First-principles data

Task: estimate the hybrid DFT (HSE06) result for Nb2Co3Al in P63/mmc.
Answer: mean atomic volume 12.8 Å³ per atom

Task: estimate the hybrid DFT (HSE06) result for a cadmium atom occupying a tantalum lattice site (CdTa) in monoclinic lanthanum tantalate (1 out of 4) (remark: doubtful: the cell isn't fully relaxed).
Answer: ΔE_sub 12.83 eV

Task: estimate the hybrid DFT (HSE06) result for a neutral tellurium vacancy defect (Va_{Te}) (site 7 of 10) in HfVPd3Te10 in P1 (30-site supercell, all Δμ = 0 relative to the elemental phases) (remark: doubtful: it includes the strain energy of another functional's geometry).
Answer: formation energy 0.93 eV

Q: What does BEEF-vdW give for a nickel atom occupying a palladium lattice site (NiPd) in Pd2B in Pnnm (with 6.25% nickel)?
A: The N(E) within ~0.4 eV of EF is 0.277 states/eV per atom.

Q: What does DFT (PBEsol) give for a vanadium atom occupying a tin lattice site in NiAs-type SnCu (1 out of 16)?
A: The ΔE_sub is 1.98 eV.

Q: What does DFT-LDA give for a LaAgCuGe2(100) slab in I-4m2 (film 6.4 angstroms in thickness) (remark: doubtful: it includes the strain energy of another functional's geometry)?
A: The surface energy γ is 1.46 J/m².

Q: What does HSE12s give for a Pt3Ag7(110) slab in Pmm2 (film 9.2 angstroms in thickness) (remark: doubtful: it includes the strain energy of another functional's geometry)?
A: The surface energy γ is 0.90 J/m².

Q: What does DFT (PBEsol) give for a Ca8Rh(111) slab in Fm-3m (film 12.7 angstroms in thickness)?
A: The calculated Eg is 0.00 eV.

Q: What does r²SCAN+D3(BJ) give for a chlorine atom occupying a tellurium lattice site (ClTe) (next to 3 Bi and 3 Sb) in BiSb3Te3 in C2/m (1 out of 18) (remark: doubtful)?
A: The ΔE_sub is -0.54 eV.

Q: What does mBEEF give for the (110) surface of Y2CuGa in P4/mmm (9.7 Å film)?
A: The electron work function is 3.53 eV.

Q: What does DFT (r2SCAN) give for a hafnium atom occupying a titanium lattice site (HfTi) in Ti2Mo3Si3 in C2/c (1 out of 8)?
A: The ΔE_sub is 0.30 eV.

Q: What does DFT (PBEsol) give for a Mg2LaZn2Sn2(11-20) slab in R-3m (film 7.0 angstroms in thickness)?
A: The N(E) within ~0.2 eV of EF is 0.392 states/eV per atom.